DFT results

crystal & space group & case & functional & remark & result \\
\hline
NiSi(111) (Ni/Si termination) with a cyclopentadienyl adlayer & - & supercell area of 1.16 nm² & rev-vdW-DF2 & - & electron work function at a surface coverage of 0.9 nm⁻² 4.27 eV; average net Bader charge on each adsorbate at 0.9 nm^-2 -1.73 e; electron work function at a surface coverage of 1.7 nm⁻² 3.81 eV; average net Bader charge on each adsorbate at 1.7 nm^-2 -1.77 e; electron work function at a surface coverage of 2.6 nm⁻² 3.63 eV; average net Bader charge on each adsorbate at 2.6 nm^-2 -1.79 e \\
HCOO adsorbed on Ir(211) & - & supercell area of 1.09 nm² & rev-vdW-DF2 & - & electron work function at a surface coverage of 0.9 nm⁻² 5.11 eV; average net Bader charge on each adsorbate at 0.9 nm^-2 -0.50 e; electron work function at a surface coverage of 2.7 nm⁻² 4.45 eV; average net Bader charge on each adsorbate at 2.7 nm^-2 -0.50 e; electron work function at a surface coverage of 3.7 nm⁻² 4.32 eV; average net Bader charge on each adsorbate at 3.7 nm^-2 -0.51 e \\
one Sn atom on free-standing monolayer 1H-TaS2 with one S vacancy in the upper face & - & where it lands from above, in a periodic sheet of 47 atoms & rev-vdW-DF2 & - & work function of the atom-bearing side 5.73 eV \\
PtAl & P213 & free-standing 1.58 nm diameter [100] nanowire, 66 atoms per repeat, as Al33Pt33 & PBEsol on rescaled r²SCAN geometries & this method missed its lab check on elements' work functions & work function 4.62 eV \\
copper (111) surface, bare before adsorption, with 13.7 × 10¹⁴ Br atoms/cm² adsorbed & - & 0.66 nm² supercell & rev-vdW-DF2//r²SCAN+rVV10 & a rebuilt layer, which a real surface needn't reach; r2SCAN+rVV10 missed its lab check on level shifts & work function 6.17 eV; work function change relative to the unmodified surface 1.11 eV \\
CoSi$_2$ & Fm$\bar{3}$m, no. 225 & unsupported (111) film with a thickness of 0.61 nm, made, 6 atomic layers, Si termination top and bottom, bulk-truncated d$_{12}$(Si–Co) = 0.77 Å, ordered O adatoms (8.2 nm⁻²) on the top face only & PBEsol on rescaled r²SCAN geometries & this method missed its lab check on elements' work functions & mean work function φ (upper and lower surfaces) 6.09 eV \\
adlayer of atomic Rh on Rh(211) & - & supercell area of 1.07 nm² & rev-vdW-DF2 & - & electron work function at a surface coverage of 16.9 nm⁻² 5.16 eV; average net Bader charge on each adsorbate at 16.9 nm^-2 -0.03 e \\
Al(CH$_3$) adsorbed on Co(0001) & - & supercell area of 0.85 nm² & rev-vdW-DF2 & at best metastable in rev-vdW-DF2; a forced packing, past saturation & electron work function at a surface coverage of 11.8 nm⁻² 4.13 eV; average net Bader charge on each adsorbate at 11.8 nm^-2 0.86 e \\